Calculated properties

β-Si$_3$N$_4$(0001) surface with 6.0 NH$_2$ and 6.0 NH groups per nm², In atom (bonded to 3 Cl, and to N of the surface) of intact adsorbed InCl3, θ = 0.67 nm⁻² by r2SCAN ΔSCF on r2SCAN+rVV10 geometries (remark: not checked against measurements) -> In 3d5/2 core-level shift with respect to In bound to 3 Cl atoms in gaseous InCl$_3$ -3.57 eV, In 3d5/2 initial-state shift vs. In bound to 3 Cl in InCl$_3$(g) -2.46 eV, In 3d5/2 final-state shift (screening part only) vs. In bonded to 3 Cl in InCl$_3$(g) -1.11 eV